Simulation summary

With r2SCAN+U, we obtain for Cr2SbO6 in C2/m a net spin moment of 0.56 μB/atom.
With r2SCAN, we obtain for lithium manganate(V) in Pmn2_1 (remark: the magnetic order is undecided) a net spin moment of 0.00 μB/atom.
Calculations on Li2AgLuCl6 in P312 with r2SCAN yield a ρ of 3.79 g/cm^3 and a cohesive energy of the solid of 3.76 eV per atom.
Calculations on KNiAs in Pnma with r2SCAN yield a ρ of 3.78 g/cm^3, a decomposition energy (negative if stable) of 10 meV atom⁻¹, a cohesive energy of the solid of 3.23 eV per atom and a Fermi-level density of states of 0.41 per eV per atom.
Calculations on TiVFe2Co4 in P4/mmm with r2SCAN yield a cell volume per atom of 12.0 Å^3/atom.
Calculations on Ba2DyGaS5 in Cmc2_1 with PBE yield a cell volume per atom of 26.8 Å^3/atom.
With r2SCAN, we obtain for RbU2O6 in Cmcm a ρ of 6.55 g/cm^3, a decomposition energy (negative if stable) of 30 meV atom⁻¹ and a cohesive energy of the solid of 6.40 eV per atom.
With r2SCAN, we obtain for SrRu2Sb2 in I4/mmm a net spin moment of 0.00 μB/atom.